First-principles data

cluster of 6 Mo atoms on TiN(111) where the next N layer is replaced in full by F; r2SCAN+rVV10 (remark: an idealized termination; this method missed its lab check; reactions weren't searched for, so a lower one may exist); ΔE (surface-bond-breaking vs lowest-energy intact configuration) -2.77 eV
pristine cobalt (0001) substrate, Si atom (bonded to 2 N and 2 C) of intact adsorbed SiMe2(NMe2)2, θ = 1.19 nm⁻²; PBEsol ΔSCF on r2SCAN+rVV10 geometries (remark: its lab check passed, but had no case like this; the hole is probably overscreened in this small cell); Si 2p3/2 core-level binding energy relative to EF (calibrated against one experimental peak) 101.69 eV
amorphous InGaZnO4 of low density (5.24 g/cm³), Zn atom (bonded to 4 O; 3.26 Å from the defect) at interstitial H (charge -1; as H on metal; nearest metals In at 1.7 Å, Ga at 2.7 Å, Zn at 3.0 Å, Zn at 3.3 Å and Ga at 3.5 Å); r²SCAN (remark: not checked against measurements; a learned potential made the glass; usually not the lowest form at this charge; without the cell's charged background, about 0.2 eV higher per unit of positive charge; with the core hole its sign may differ); initial-state zinc 1s core-electron binding energy minus its mean value in the film without defects 0.00 eV; Zn 1s BE shift (initial state only, same atom, defective minus pristine) 0.08 eV
cubic RuSi in Pm-3m, unsupported nanowire of diameter 0.56 nm with its axis along [111], made, 10-atom Ru₅Si₅ repeat unit; r²SCAN; fraction of bulk bonds broken in the ideal cut (bond cutoff 3.03 Å) 46 %; proportion of under-coordinated atoms in the unrelaxed, as-cut geometry 100 %
zincblende SiC, K at the C position, 1E20 defects/cc, defect charge +3, free-carrier scattering off; PBEsol (partly with r2SCAN force constants) + T-matrix and Boltzmann transport (remark: the same calculation in r2SCAN missed its lab check on dopants that give free carriers; from a small supercell, whose images affect the defect strongly); mean inverse phonon lifetime at 2 THz from the defect mass difference alone 0.075 ns⁻¹; mean inverse phonon lifetime at 3 THz from the defect mass difference alone 0.44 ns⁻¹; mean inverse phonon lifetime at 4 THz from the defect mass difference alone 1.7 ns⁻¹; mean inverse phonon lifetime at 6 THz from the defect mass difference alone 18 ns⁻¹; mean inverse phonon lifetime at 8 THz from the defect mass difference alone 58 ns⁻¹; mean inverse phonon lifetime at 12 THz from the defect mass difference alone 25 ns⁻¹
a free-standing (111) film of 5 cation layers cut from polar orthorhombic (Pca21) HfO2, polar axis c, with 3 NH3 taken up on each face per 45 Å² cell; r2SCAN+rVV10 (remark: not checked against measurements; sensitive to the arrangement of H); ΔE_vac (P+ surface minus P− surface) -1.60 eV; ionisation potential shift relative to the clean slab (measured from the bulk valence band maximum, averaged over the two faces) -2.78 eV
gaseous TiOCl, name: chlorooxotitanium; ωB97M-V//ωB97X-D3(BJ) (remark: not checked against measurements); first adiabatic ionization energy 8.17 eV; EA_v 1.31 eV; electron affinity (adiabatic) 1.43 eV; negative-ion vertical detachment energy 1.52 eV
unsupported 4-cation-layer Hf₀.₅Zr₀.₅O₂ (110) slab cleaved from the tetragonal P42/nmc phase, indexed using lattice parameters 3.6, 3.6 and 5.2 Å, Hf planes alternating with Zr planes, 2 exchange(s) of type O → 2 F per 26 Å² on each of the two surfaces; HSE06 on r2SCAN+rVV10 geometries (remark: not checked against measurements; the film left that phase as it relaxed, and what it became depends on the search; the bare film was held to its symmetry); total-energy change per oxygen atom of the bare film replaced by 2 F, with uptake of HF and release of H₂O (exothermic if negative) -2.977 eV
two-atom system of uncharged Ca and Tl in free space, lab energies for Tl on stationary Ca, classical scattering off the repulsive wall of the lowest electronic state found; scalar-relativistic r2SCAN (remark: not checked against measurements); Sn(E = 610 eV) 816 eV Å²; Sn(E = 1830 eV) 1480 eV Å²; Sn(E = 6100 eV) 2660 eV Å²; Sn(E = 18299 eV) 4170 eV Å²
clean p(2×2) Si(100) with tilted (buckled) surface dimers and adsorbed SiCl₄, 0.85 intact molecules per nm²; r2SCAN+rVV10 (remark: at best metastable, as a reacted form is lower in r2SCAN+rVV10); deformation energy of the surface 0.01 eV; adsorbate strain energy (distortion/interaction analysis) 0.00 eV; interaction energy between the deformed adsorbate and the deformed surface -0.43 eV; non-local dispersion part of the adsorption energy -0.30 eV; ΔE_ZPE on adsorption 0.01 eV; maximum adsorbate vibrational wavenumber (harmonic approximation) 619 cm⁻¹
an O vacancy with added NH near the interface of amorphous Al2O3 on amorphous InGaZn4O7, 0.1 Å into the amorphous Al2O3 from interface 1; HISS (remark: one site in one model; shallow levels aren't counted; the passivant doesn't stay bonded at the defect; includes a wider rearrangement of the stack); stable charge state at the VBM of amorphous InGaZn₄O₇ 2 e; q(EF = E_CBM), a-InGaZn₄O₇ 0.00 e
AlCl3 adsorbed on bare NiSi(010), in the setting Pnma, whose b is the shortest axis, coverage 0.89 per nm², intact; vdW-DF2 (remark: the thin slab distorts; the surface is metastable, as it has a lower form); shortest Al(adsorbate)-Si(surface) bond length 2.48 Å